Calculated properties

Cr3Ge2Mo3 [Pmm2, orthorhombic] was studied in r²SCAN, where its g(EF) equals 0.58 per eV per atom.
Within r²SCAN, AgAlS4Sb [Imma, orthorhombic] is found to have a g(EF) of 0.31 per eV per atom.